First-principles data

Task: estimate the DFT (r2SCAN) result for an O atom (neighbours Ga at 1.85 Å (which has 4 O), Ga at 1.90 Å (4 O), In at 2.16 Å (6 O)) in low-density amorphous InGaZnO4 (5.53 g/cm³) (no defects, quench #2) (remark: not checked against measurements; a learned potential made the glass).
Answer: initial-state O 1s core-level binding energy shift relative to the O average in the defect-free film 0.37 eV

Q: What does DFT (r2SCAN) give for an O atom (bonded to 1 In, 1 Ga and 2 Zn; 2.83 Å from the defect) at an O vacancy (charge 0; the missing O was bonded to 2 In and 2 Zn; nearest metals Zn at 1.6 Å, In at 1.9 Å, In at 2.2 Å, Zn at 2.4 Å and In at 3.5 Å) in amorphous In-Ga-Zn oxide (In:Ga:Zn = 2:1:1) (remark: not checked against measurements; a learned potential made the glass; with the core hole its sign may differ)?
A: The initial-state O 1s core-level binding energy shift relative to the O average in the defect-free film is 0.61 eV and the O 1s BE shift (initial state only, same atom, defective minus pristine) is 0.18 eV.